Simulation summary

Formula	Symmetry	Case	Method	Remark	Result
chlorine-terminated silicon (100) in the 2×1 reconstruction (one Cl at each end of every dimer)	-	one impact of a neutral 50 eV Ar atom, incident at 30° from the normal, on a line that passes 1.19 Å from Cl 1.9 Å above the top and 1.03 Å from Si 1.2 Å below the top, slab at 0 K, depths below the host's highest atom, negative above it	r2SCAN molecular dynamics	one trajectory, not a mean	total kinetic energy of the slab atoms after 0.8 fs 0.00 eV; total kinetic energy of the slab atoms after 5 fs 0.00 eV; total kinetic energy of the slab atoms after 9.2 fs 0.00 eV; total kinetic energy of the slab atoms after 13.5 fs 0.16 eV; total kinetic energy of the slab atoms after 18 fs 2.13 eV; total kinetic energy of the slab atoms after 19 fs 3.13 eV
bixbyite In2O3	-	O_i–Zr_In pair, charge 0, spin 1/2, on the In site with 6 O at a mean 2.19 Å, about C1 symmetry, nucleus: O with 3 In at 2.11 to 2.23 Å and 1 Zr at 2.18 Å, 2.49 Å from the atom with the most spin	DD-PBE0 on HSE06 geometries	this charge is never the stable one; the sign means little, as η is near 1	¹⁷O nuclear quadrupole coupling e²Qq/h -1.01 MHz
α-quartz SiO2	-	Li_i–C_O pair, μ_tot(q = +2) = 1 μB, μ_tot(q = +1) = 2 μB, q = +2 in a metastable atomic configuration	HSE06 hybrid DFT	one charge is never the lowest (negative U); it has rearranged away from the named sites; the pair isn't bound at some charges; one vibration describes it poorly; such barriers missed their lab check, and real ones can be far lower	ΔE_b for hole capture, q = +1 (classical, from potential energy curves along the configuration coordinate) 0.23 eV; hole capture barrier from Marcus theory (initial charge state +1) 0.05 eV
wurtzite CdS (P6₃mc) in which 1.39% of the Cd sites hold In, a dopant density of 2.8×10²⁰ cm⁻³	-	without spin-orbit coupling, r2SCAN+rVV10 cell size and shape kept as before doping, periodically spaced neutral dopants	LAK on r2SCAN geometries	not checked against measurements	penetration of the Fermi level into the conduction band 0.609 eV
Mo(acac)3 on Mo(110) with 9.1 preadsorbed O atoms per nm²	-	1.75 nm² cell, acac: acetylacetonate	rev-vdW-DF2	-	sum of net atomic Bader charges over the adsorbate -1.15 e; adsorption-induced work function change -1.68 eV; highest unscaled harmonic adsorbate frequency ω_max 3116 cm-1
glassy Si4O5N2	-	reaction Si-N + HBr → Si-Br + H-N of one molecule with one Si-N bond, lowest among the bonds of this kind examined	r2SCAN+rVV10	this method missed its lab check on reaction energies; a learned potential made the glass	energy of the product minus that of the free molecule plus the empty glass -1.57 eV
Zr(NMe2)4 adsorbed on fluorinated bixbyite Y2O3(111), with 3.1 bridging F per nm²	-	adsorbed without dissociation, 0.52/nm²	RPBE-D3//r2SCAN+rVV10	not checked against measurements	energy of adsorption, negative when adsorption is favorable -2.15 eV
aqueous [Ce(C6H6NO6)(H2O)5]	-	distorted capped square antiprismatic, doublet, ligand bound by 1 amine N and 3 carboxyl O; ligand, in any protonation state: nitrilotriacetate	B3LYP-D4/C-PCM with no outer waters	-	internuclear distance between the most positively charged H and the O bonded to it 0.970 Å; vibrational ZPE 651.3 kJ/mol; CN_Ce 9
4H-SiC	P63mc	Al on Si's site next to Cl on C's site, 4H polytype, charge -1, spin 1/2, on the hexagonal site of C and the quasi-cubic site of Si, about C1 symmetry, nucleus: Cl with 2 Si at 2.17 to 2.47 Å and 1 Al at 2.25 Å, part of the defect, 2.47 Å from the atom with the most spin	HSE06 hybrid DFT	the isotropic part lacks core polarization; in a test radical the isotropic part was over 25% off the all-electron value	smallest-magnitude principal value of the ³⁵Cl hyperfine tensor 38.2 MHz; ³⁵Cl HFC tensor principal component (intermediate in magnitude) 38.4 MHz; largest-magnitude principal value of the ³⁵Cl hyperfine tensor 45.2 MHz
Σ35 (513)[11-2] symmetric tilt grain boundary in fcc Cu	-	tension along z (GB normal) at 0 K, ε_xx = ε_yy = 0, 40-site bicrystal, min. width 4.4 Å, inter-GB distance 12 Å, ENCUT = 450 eV, ε_zz referred to the pure bicrystal length, σ_zz > 0 for tension	DFT (PBEsol)	-	stress along the loading direction at 18% strain 18.7 GPa; stress along the loading direction at 21% strain 19.7 GPa; stress along the loading direction at 22.5% strain 19.8 GPa
interstitial H in amorphous In-Sn oxide (In:Sn = 9:1)	-	Fermi level at the conduction band minimum, against ½H2	HSE06 hybrid DFT	a learned potential made the glass; the activation energy is too high, to judge by measurements on In-Ga-Zn oxides	standard deviation across samples of the minimum formation energy plus long-range diffusion barrier, charge +1 0.12 eV
amorphous In-Ga-Zn oxide (In:Ga:Zn = 2:1:3)	-	O atom (bonded to 4 Zn; 3.42 Å from the defect) at an O vacancy (charge 0; the missing O was bonded to 2 In and 2 Zn; nearest metals In at 1.3 Å, Zn at 2.1 Å, In at 2.4 Å, Zn at 3.1 Å and Zn at 3.1 Å)	r2SCAN meta-GGA	not checked against measurements; a learned potential made the glass; with the core hole its sign may differ	O 1s binding energy shift in the initial-state approximation, relative to the O mean in the pristine film 0.63 eV; O 1s BE shift (initial state only, same atom, defective minus pristine) 0.16 eV
the transition state of the gas-phase protolysis Sn(CH3)2F2 + HF → Sn(CH3)F3 + CH4	-	singlet path	ωB97X-D3(BJ)	-	bond-forming H···C distance 1.35 Å; Mayer bond index for the forming H-C bond 0.48
a-InGaZnO (In:Ga:Zn = 1:3:6)	-	metal with a share of the trapped electrons at interstitial H (charge -1; with two electrons trapped on metals)	HSE06 ΔSCF on r2SCAN geometries	not checked against measurements; a learned potential made the glass; without the cell's charged background, about 0.2 eV higher per unit of positive charge; some sites may ionize in a larger cell; some sites include a lasting rearrangement of the glass; most sites are probably less stable than at charge +1	Ga 2p BE shift vs. the defect-free film's Ga mean (average of 11 Ga sites) -0.57 eV; lowest shift in Ga 2p core-electron binding energy (ΔCEBE) among 11 gallium sites, measured from the gallium mean in the defect-free film -0.98 eV; highest Ga 2p core-level shift among 11 Ga sites, relative to the mean Ga 2p binding energy of the defect-free film -0.33 eV
TiCl4* + SiCl3* -> TiCl3* + SiCl4* on Si/Ti-terminated Ti5Si3 (0001)	-	-	optB88-vdW//rev-vdW-DF2	this method puts whole depositions too far uphill; the program warned about an electronic state	Δ_rE for separately adsorbed species 0.22 eV
In_As in the vicinity of the HfO2/InAs(001) (In-terminated) interface	-	1.1 Å into the InAs from interface 2, the lower cation-terminated (001) face of InAs against HfO2, at a site bonded to 4 In	HSE06 hybrid DFT	one site in one model	net spin magnetic moment in charge state -2 0.00 μB; d_min of the In atom (bond to In, q = -2) 2.695 Å; net atomic charge on the In atom from IAO population analysis, charge state -2 -0.42 e
Si vacancy with added H near the interface of SiO2 on Si0.75Ge0.25(001) strained to Si	-	located in Si0.75Ge0.25, interface 1 at a distance of 3.5 Å	r2SCAN meta-GGA	one site in one model; shallow levels aren't counted; a nearby site is lower; the defect moves or rebonds away from this site	most stable defect charge state with the Fermi energy at the valence-band maximum of Si0.75Ge0.25 0.00 e; most stable defect charge when the Fermi energy is at the bottom of the Si0.75Ge0.25 conduction band -1 e
surface reaction SiH3CH3* → SiH2CH3* + H* on silicon-terminated NbSi2(10-12) precovered with 7.8 CH3/nm²	-	surface cell area 1.53 nm²	harmonic transition-state theory on RPBE//rev-vdW-DF2	the surface itself rearranges; the layer rearranges into a higher form than its reference, and a lower one may exist; an adsorbed state may be short-lived; the barrier may be far too high, as the path may not begin at the reactant's lowest pose; may include a further rebuilding of the surface	log10 of the reverse reaction rate per site in s⁻¹ at unit coverages and 300 °C 5.8
pristine (-111) facet of m-HfO2	-	one impact of a neutral 25 eV F atom, along the normal, aimed 0.1 Å from the highest Hf atom, closest distance of the line 1.69 Å to O at the top and 0.10 Å to Hf 0.9 Å below the top, with the slab at 0 K, depths taken from the host's highest atom, positive beneath, negative above	r2SCAN molecular dynamics	the pseudopotentials make the closest collision's repulsion too high; one trajectory, not a mean	r(projectile–nearest atom) at t = 0.6 fs 3.50 Å; r(projectile–nearest atom) at t = 4.5 fs 2.96 Å; r(projectile–nearest atom) at t = 8.4 fs 2.47 Å; r(projectile–nearest atom) at t = 12.3 fs 2.05 Å; r(projectile–nearest atom) at t = 16.2 fs 1.45 Å; r(projectile–nearest atom) at t = 19.2 fs 1.23 Å
bare ruthenium (0001) substrate	-	band of the rock of CH3 bonded to N (mixed with the Ta-N stretch of N bonded to two C, Ru and Ta; the 4th highest in wavenumber of 4 such; one mode per cell) at the reacting site after the step Ta(NMe2)5 → Ta(NMe2)4* + NMe2*, cell area 1.0 nm²	rev-vdW-DF2	such values missed their lab check in r2SCAN+rVV10; the product may have lower forms	harmonic wavenumber 530 cm-1
non-crystalline HfO2 layer over a non-crystalline In3GaZn2O8 underlayer	-	added W atom (bonded to 6 O at 1.78 to 2.21 Å; 3.0 Å into the amorphous In3GaZn2O8 from the interface) at W on In's site with added H (charge +4; 4.5 Å into the amorphous In3GaZn2O8 from the interface) in a stack	HSE06 ΔSCF	atoms' shifts narrowly missed their lab check; one small model of the interface; includes a wider rearrangement of the stack	W 4f7/2 BE vs. amorphous In3GaZn2O8 VBM (calibrated to one measured line) 34.10 eV
amorphous InGaZnO4 with 6.9 OH per nm²	-	surface O atom (bonded to Ga and In; 2.8 Å below the adsorbate-free surface's top heavy atom) beside the adsorbed product of the step O-H* + O-AlMe(OiPr)* → (O)2Al(OiPr)* + CH4 (earlier: AlMe2(OiPr) monomer binds at O-H and loses Me as CH4), coverage 0.86 per nm²	HSE06 ΔSCF on r2SCAN+rVV10 geometries	its lab check passed, but had no case like this; one small patch, and a learned potential made the glass; the surface is metastable, as it has a lower form; the product may have lower forms	E_B(O 1s) (adsorbate-free surface E_vac = 0, calibrated to one experimental line) 534.22 eV; O 1s chemical shift referenced to the substrate's own O 1s line -0.31 eV
Al3Ir	P63/mmc	free-standing 0.46 nm thick (10-10) film, 4 atomic layers, both faces Al-terminated, 300 K, current along [1-210]	r2SCAN meta-GGA	not checked against measurements; partly reconstructed from the ideal cut	ballistic conductance per width G/W at -0.2 eV relative to the Fermi level 3.88 G₀/nm; ballistic conductance per width G/W at -0.1 eV relative to the Fermi level 3.64 G₀/nm; ballistic conductance per width G/W at +0.1 eV relative to the Fermi level 3.50 G₀/nm; ballistic conductance per width G/W at +0.2 eV relative to the Fermi level 3.23 G₀/nm
the reaction CH3CH(CH2)CH3* → CH3C(CH2)CH3* + H* on Al-terminated Ni2Al3(10-11)	-	-	optB88-vdW//rev-vdW-DF2	not checked against measurements	Δ_rE for separately adsorbed species -0.22 eV
hexagonal La2O3	-	Fe_La center, charge +1, spin 3, about Cs symmetry, nucleus: La with 7 O at 2.33 to 2.71 Å, 3.38 Å from the atom with the most spin	DD-PBE0 on HSE06 geometries	-	atomic spin population (Voronoi partitioning) 0.000 electrons
AlSb	F-43m	Sb primary knock-on atom (PKA), single 14.3 eV recoil along [1 0.08 0.09] in a 144-atom cell at 0 K, 4-fold Al coordination, launched 55° from the vector to a bonded neighbour, initial line of flight passing 1.6 Å from the Al atom 4.9 Å ahead	r2SCAN molecular dynamics	-	distance of the primary knock-on atom (PKA) from its initial position at 861.98 fs 5.25 Å
the reaction SiBrCH3* → SiCH3* + Br* on W(110)	-	-	r2SCAN+rVV10//rev-vdW-DF2	not checked against measurements	Δ_rE for separately adsorbed species -4.75 eV
interstitial N near the a-SiO2/a-InGaZnO4 interface	-	1.8 Å into the amorphous InGaZnO4 from interface 2, bonded to 1 Ga + 2 O at charge +3, bonded to 1 In + 1 O + 1 Si + 1 Zn at charge -1	HSE06 hybrid DFT	one site in one model	net spin magnetic moment in charge state +1 2 μB; nearest-neighbour distance of the N atom (N–O), q = +1 1.232 Å; net atomic charge on the N atom from IAO population analysis, charge state +1 -0.19 e; Hirshfeld spin moment of the N atom carrying the most spin, charge state +1 1.01 μB
InAl3As4	P-43m	interstitial Mg, an ordered alloy, with the pure elements as reservoirs	rev-vdW-DF2 with HSE06 band edges	a lower state may be missing; not checked against measurements	defect formation energy at mid-gap 1.22 eV; lowest-formation-energy charge state at midgap 2 e
the aqueous cleavage of the In-P bond of InCl2(H2O)-PH2 (a cluster model of InP) by OH⁻	-	3 further explicit waters, etchant at 1 mol/L, hydrolysis	ωB97M-V/SMD//B3LYP-D4	this method missed its lab check; in ωB97M-V/SMD it lies below a neighboring minimum, so is no barrier from that side; includes the metal's uptake of water; the metal may hold too few waters	ΔG_TS2 relative to the free reactants (In-P breaking, T = 25 °C) -13.0 kJ/mol
O_i in a-Ga-Zn-O (Ga:Zn = 1:2)	-	site adopting a peroxide structure at charge 0, where one O sits 1.94 and 1.94 Å from two Ga and the other 2.05 and 2.06 Å from two Zn, electron chemical potential at the CBM, energies relative to ½O2	DD-PBE0	a learned potential made the glass; not checked against measurements, and a related check on crystals missed; one site in one model	formation energy of the defect in the 0 charge state 1.04 eV
NiSi	Pnma	migration of the Br interstitial, at the energy minimum Br displaces one Si atom and sits on its lattice site	PBEsol on rescaled r2SCAN geometries	not checked against measurements; the small cell strains the interstitial, raising its energy; the small cell strains the saddle, raising its energy; reaching this path from the most stable site may cost more	migration energy E_m along [010] excluding zero-point energy 2.06 eV; diffusion barrier along [010] with r2SCAN zero-point correction 2.06 eV